DFT results

| Formula | Space group | Theory | Mean atomic volume [Å^3/atom] |
|---|---|---|---|
| Ag3 Au1 I4 | P-43m, #215 | r²SCAN+rVV10 | 34.1 |
| Sb1 Te1 Th1 | P4/nmm, #129 | vdW-DF-cx | 29.2 |
| defect chalcopyrite ZnIn₂Te₄ | - | PBEsol | 32.7 |
| K6 Pd1 Te2 | P-62m, #189 | r2SCAN | 38.8 |